First-principles data

Task: estimate the Meep, on r²SCAN result for PrPtIn [No. 189] (gap: HSE06).
Answer: mask's difference in best focus between two pitches 11.2 nm and contrast of the mask's dense lines 94.0 %

Q: What does r2SCAN give for TaV2C [No. 63]?
A: The plasma energy in r2SCAN is 4.06 eV, the resistivity at 300 K of a square wire 8 nm wide in r2SCAN is 30.9 μΩ cm, the phonon-limited resistivity at 77 K by Ziman's formula in r2SCAN is 1.23 μΩ cm, the Drude lifetime of the electrons at 300 K is 20.7 fs, the rise of the phonon-limited resistivity with temperature at 300 K in r2SCAN is 0.427 % per K and the ratio of the highest to the lowest resistivity by direction in r2SCAN is 1.12.

Task: estimate the r²SCAN+rVV10 result for NdBrF2 [R-3m].
Answer: bulk modulus 45 GPa

Q: What does r2SCAN give for Ca2Pd3O8 [C2/m]?
A: The static dielectric constant is 11.

Q: What does r²SCAN+DMFT at 600 K with a fixed double counting give for Mn4Fe2Ga3 [No. 139] (double counting: fixed, bands: r2scan, kelvin: 600, wavelength: 5000)?
A: The paramagnet's gap in DMFT's optics is 0.0 eV, the reflectance at 5000 nm by DMFT is 81 %, the absorption coefficient at 5000 nm by DMFT is 23.4 per μm, the weight of the conductivity under 0.5 eV by DMFT, as a share of the bands' is 75 %, the solar absorptance of a flat surface by DMFT is 42.5 % and the daylight transmittance of a metal's 10 nm film by DMFT is 23 %.

Q: What does r2SCAN give for zinc-blende AlP [F-43m]?
A: The lattice thermal conductivity in its best direction at 300 K by the Boltzmann equation in r2SCAN is 106.60 W/(m K).

Q: What does r²SCAN+rVV10 give for K2LiAlAs2 [No. 72]?
A: The computed band gap is 2.0 eV.

Q: What does r2SCAN give for Y2BC2 [No. 139]?
A: The resistivity at 300 K of a square wire 8 nm wide in r2SCAN, with any correction for spin-orbit coupling is 22.4 μΩ cm, the Drude lifetime of the electrons at 300 K in r2SCAN, with any correction for spin-orbit coupling is 10.1 fs, the phonon-limited resistivity at 77 K by Ziman's formula in r2SCAN, with any correction for spin-orbit coupling is 2.70 μΩ cm, the plasma energy in r2SCAN, with any correction for spin-orbit coupling is 4.06 eV, the rise of the phonon-limited resistivity with temperature at 300 K in r2SCAN, with any correction for spin-orbit coupling is 0.445 % per K and the ratio of the highest to the lowest resistivity by direction is 3.54.